First-principles data

DD-r2SCANH with spin-orbit coupling run on rock-salt SrO (Fm-3m) finished: excess of the least direct gap over the band gap by DD-r2SCANH = 0.08 eV
DD-r2SCANH with spin-orbit coupling run on SrNiF6 (R-3m) finished: excess of the least direct gap over the band gap by DD-r2SCANH = 0.00 eV
DD-r2SCANH run on LiCaAlF6 (LiCAF) finished: excess of the least direct gap over the band gap by DD-r2SCANH = 0.05 eV
DD-r2SCANH run on Ca2MgSi2O7 (P21/c) finished: excess of the least direct gap over the band gap by DD-r2SCANH = 0.00 eV
DD-r2SCANH with spin-orbit coupling run on NaSrCuC4 (Cm) finished: excess of the least direct gap over the band gap by DD-r2SCANH = 0.31 eV
DD-r2SCANH with spin-orbit coupling run on BaY2MgO5 (Immm) finished: excess of the least direct gap over the band gap by DD-r2SCANH = 0.00 eV
DD-r2SCANH with spin-orbit coupling run on NaGaO2 (R-3m) finished: excess of the least direct gap over the band gap by DD-r2SCANH = 0.21 eV
DD-r2SCANH with spin-orbit coupling run on RhNbO4 (P-421m) finished: excess of the least direct gap over the band gap by DD-r2SCANH = 0.05 eV
DD-r2SCANH run on NaLi2AlF6 (R3) finished: excess of the least direct gap over the band gap by DD-r2SCANH = 0.09 eV
DD-r2SCANH with spin-orbit coupling run on SrBi2O6 (P63/mcm) finished: excess of the least direct gap over the band gap by DD-r2SCANH = 0.25 eV
DD-r2SCANH with spin-orbit coupling run on Bi3O3(OH)F2 (P1) finished: excess of the least direct gap over the band gap by DD-r2SCANH = 0.12 eV
DD-r2SCANH with spin-orbit coupling run on LiLaTiO4 (Ama2) finished: excess of the least direct gap over the band gap by DD-r2SCANH = 0.12 eV